DFT results

r2SCAN + SOC gives electrons in SrAl2Sb2 (R-3m) (remark: The undoped crystal's own electrons and holes change the coefficient by 10 μV/K or more up to 10¹⁹ per cm³ at 300 K, up to 10¹⁹ at 600 K and up to 10²⁰ at 900 K, and the second set's often at heavier doping and lower temperature too. Those values hang on the gap, and on giving electrons and holes the same relaxation time. r2SCAN usually makes a gap too narrow. HSE06 gives these bands a gap of 0.29 eV) a Seebeck coefficient (1e+18 cm⁻³ doping, 300 K) of -150 uV/K, a Seebeck coefficient (1e+19 cm⁻³ doping, 300 K) of -294 uV/K, a Seebeck coefficient (1e+20 cm⁻³ doping, 300 K) of -130 uV/K and a Seebeck coefficient (1e+21 cm⁻³ doping, 300 K) of -30 uV/K.
HSE06 + SOC gives electrons in Ba2CaGa2P4 (C2/m) a Seebeck coefficient (1e+18 cm⁻³ doping, 300 K) of -416 uV/K, a Seebeck coefficient (1e+19 cm⁻³ doping, 300 K) of -227 uV/K, a Seebeck coefficient (1e+20 cm⁻³ doping, 300 K) of -100 uV/K and a Seebeck coefficient (1e+21 cm⁻³ doping, 300 K) of -13 uV/K.
HSE06 + SOC predicts that holes in the valence band of monoclinic Ca2HfSnO6 (P2_1/c, #14) has a Seebeck coefficient (1e+18 cm⁻³ doping, 300 K) of 779 uV/K, a Seebeck coefficient (1e+19 cm⁻³ doping, 300 K) of 581 uV/K, a Seebeck coefficient (1e+20 cm⁻³ doping, 300 K) of 384 uV/K and a Seebeck coefficient (1e+21 cm⁻³ doping, 300 K) of 198 uV/K.
HSE06 + SOC predicts that holes in the valence band of triclinic SrWN3 (P1, #1) has a Seebeck coefficient (1e+18 cm⁻³ doping, 300 K) of 675 uV/K, a Seebeck coefficient (1e+19 cm⁻³ doping, 300 K) of 476 uV/K, a Seebeck coefficient (1e+20 cm⁻³ doping, 300 K) of 281 uV/K and a Seebeck coefficient (1e+21 cm⁻³ doping, 300 K) of 100 uV/K.